Formula; Space group; System; Theory; Total energy minus that of the P-3m1 configuration in which 20% of pairs are unlike [meV atom⁻¹]
hexagonal W2SSe3; #187; P-6m2 order with 20% unlike pairs; PBE+D3(BJ); -0.002